DFT results

* BiCa₂Pd₂ (100) in #15, 9.7 Å film: DFT-r2SCAN calculated Eg 0.28 eV
* CdLiRbTe₂ in #119: MS-PBEl (remark: doubtful) hole effective mass mh* harmonically averaged over directions 0.644 m₀
* Bi₂O₂S in #58: CHGNet 0.3.0 (machine-learned potential) atomic volume 19.6 A^3/atom
* BaIPb, nanosheet: DFT-r2SCAN (remark: doubtful) work function Φ 4.60 eV
* Pb₅S₅SeSn in #156, Ag at the Sn position, 1 in 4: WC (remark: doubtful: it includes the strain energy of another functional's geometry) ΔE_sub 1.06 eV
* LiNbO3-type MgTiO3 in R3c, Au substituting for Ti, 1 in 8: WC M_tot per cell 1 μB, largest local magnetic moment (spin contribution) 0.350 μB
* Au₄BiPd₄ in #139: DFT-PBEsol ΔHf -0.12 eV per atom
* Au₂KTe₂Tl in #164: DFT-HSE06 calculated Eg 0.00 eV
* Ta2Nb2Mn in I4/mmm: PET-OMat-S (machine-learned potential) second-order elastic constant C44 37.51 GPa, νH 0.386, longitudinal wave velocity of the polycrystalline aggregate 4.688 km s⁻¹, isotropic aggregate VS 2.022 km s⁻¹, Debye temperature ΘD from the average sound velocity 266.1 K
* AlCaGaIr (112̄0) in #160, 17.1 Å film: r²SCAN+SOC (remark: doubtful: it includes the strain energy of another functional's geometry) surface energy 1.35 J/m^2
* Al₂C₂Hf₃Zr₃ in #8: PET-OMat-S (machine-learned potential) isotropic aggregate VS 3.133 km s⁻¹, Debye temperature ΘD from the average sound velocity 396.9 K
* Nb5Al in C2/m, Cd substituting for Al, 1 in 4: DFT-PBEsol ΔE_sub 1.08 eV
* CaFeIrP2 in I-4m2: PET-OMat-S (machine-learned potential) second-order elastic constant C44 70.35 GPa, νH 0.194, longitudinal wave velocity of the polycrystalline aggregate 4.930 km s⁻¹, isotropic aggregate VS 3.037 km s⁻¹, Debye temperature ΘD from the average sound velocity 400.7 K
* MgNiPdSc in #216, neutral missing Pd atom, 32-atom cell: DFT-r2SCAN DOS near EF (about ±0.4 eV) 0.592 states/eV per atom
* Li2PtH6 in Fm-3m, (111) surface, 3.8 Å film: DFT-PBEsol electron affinity 2.52 eV
* FeSn, thin film exposing the (101̄1) face, about 8 Å thick, with Pb for the outermost Sn: DFT (LDA) calculated Eg 0.00 eV
* AlCuGa (100) in #129, 4.1 Å film: BEEF-vdW (remark: doubtful) DOS near EF (about ±0.2 eV) 0.394 states/eV per atom
* Al₃Co₃CuTa₂ in #38: DFT-r2SCAN atomic volume 13.4 A^3/atom
* HfS₈V₂Zr in #12: DFT-r2SCAN net magnetization 0.17 μ_B/atom
* Ge₂IrPd in #31: DFT-PBEsol DOS near EF (about ±0.4 eV) 0.237 states/eV per atom
* Ga₆La₂Ni (111) in #225, 15.3 Å film: DFT-r2SCAN surface energy 1.16 J/m^2
* Al₂CoNi₂, thin film exposing the (101̄1) face, about 9 Å thick (on the ordered crystal's own axes): HSE12s calculated Eg 0.00 eV
* B₂Ba₂CaS₆ (100) in #12, 9.9 Å film: MS-PBEl electron affinity 1.72 eV
* BaCu₂O₂ in #141, Mn at the Cu position, 1 in 12: DFT-PBEsol ΔE_sub 0.32 eV
* Bi₂Ge₂O₇ (110) in #12, 17.0 Å film: DFT-r2SCAN valence band maximum below the vacuum level 6.42 eV
* HfSTe in P21/m, neutral Hf vacancy, 24-atom cell: r²SCAN+D3(BJ) average outward relaxation of the first-neighbor shell around the defect 0.158 Å, max. displacement of host atoms 2.026 Å
* CdK₂S₄Sn (100) in #82, 7.2 Å film: HISS calculated Eg 3.37 eV; vs experimental value: bulk CdK2S4Sn (monoclinic): band gap = 2.2 eV
* AuCaGaIn (100) in #12, 15.6 Å film: HISS (remark: doubtful: it includes the strain energy of another functional's geometry) surface energy 0.78 J/m^2
* V6PdAl in Pm-3, neutral V vacancy, 32-atom cell: DFT-r2SCAN DOS near EF (about ±0.4 eV) 1.188 states/eV per atom
* MgHg3SeTe3 in Cm: HSEsol calculated Eg 0.30 eV
* AuGaS₂ (010) in #9, 12.6 Å film: DFT-r2SCAN valence band maximum below the vacuum level 5.90 eV
* Cl₂K (010) in #12, 8.6 Å film: DFT-HSE06 calculated Eg 3.58 eV